First-principles data

[DFT-r2SCAN] Mo1 N2 Ti1 (P-6m2): D_calc = 7.26 g/cc, energy above the convex hull of competing phases = 77 meV per atom, E_coh per atom = 6.14 eV/atom, DOS(EF) = 0.26 per eV per atom
[a hydrogen-like model (on r2SCAN's band mass)] Cd2 O1 S1 (I-42d), Bi_{Cd} defect (remark: a hydrogen-like estimate): HSE06 donor charge transition level below the conduction band minimum = 0.01 eV, deepest defect transition level measured from the nearer of the VBM and CBM (HSE06) = 0.01 eV
[r2SCAN, harmonic] Co2 In3 La9 (P-3m1): r2SCAN wavenumber of the lowest Γ-point optical phonon (negative when imaginary) = -43 cm⁻¹, maximum Γ-point phonon frequency ω_max (r²SCAN, no non-analytic term correction) = 165 cm⁻¹, lowest cell-doubling phonon frequency (r2SCAN, negative if imaginary) = -47 cm⁻¹, wavenumber of the largest imaginary mode at the r²SCAN level (written as negative, 0 if absent) = -47 cm⁻¹, ω_max (r2SCAN) = 169 cm⁻¹
[r2SCANh] O16 Sn1 Ti7 (P1): total magnetic moment per atom = 0.00 μB per atom
[DFT-r2SCAN] beta-Mn-type W3Al2C: total magnetic moment per atom = 0.00 μB per atom
[G0W0@r2SCAN] CdSiAsP (I212121): calculated difference between the direct and fundamental G0W0 band gaps without excitonic effects = 0.00 eV
[r2SCAN+rVV10] spinel cadmium indium selenide (Fd-3m): calculated bandgap energy = 0.79 eV; vs measured: CdIn2Se4 (α): band gap 1.51 eV (300 K, indirect, unpolarized, absorption)
[DFT-r2SCAN] In1 La3 Te6 (Cmc21), neutral V_{In} defect, In-rich: E_form = 3.22 eV
[DFT-r2SCAN] Cr1 Nb4 S8 (P63/mmc): total magnetic moment per atom = 0.00 μB per atom
[the study of a defect (r2SCAN, against HSE06's band edges)] Sr5Ga6O14 (P21/c), V on Ga's site: ΔEf of the defect at midgap under optimal growth conditions for its formation = 0.08 eV
[G0W0@r2SCAN] Ag3 F6 Na3 O6 W2 (R-3): calculated difference between the direct and fundamental G0W0 band gaps without excitonic effects = 0.27 eV
[DFT-r2SCAN] F6 Ga1 Mn1 Rb1 (P312) (remark: the magnetic order is undecided): max. atomic moment = 4.25 Bohr magnetons, magnetisation μ0M = 0.38 T, min(E_non-FM) − EFM = 0.0 meV per magnetic atom
[DFT-r2SCAN] MgZnSe2 (I-42d): D_calc = 4.20 g/cc, energy above the convex hull of competing phases = 14 meV per atom, E_coh per atom = 3.21 eV/atom
[G0W0@r2SCAN] alpha-molybdenum trioxide: calculated difference between the direct and fundamental G0W0 band gaps without excitonic effects = 0.98 eV
[DD-r2SCANH with spin-orbit coupling] Ag2CdIn2S5 (I-42d): lowest direct band-to-band transition energy minus band gap in DD-r2SCANH = 0.00 eV
[DFT-r2SCAN] Ho5 S7 (C2/m): elastic shear modulus = 44 GPa, modulus of elasticity = 112 GPa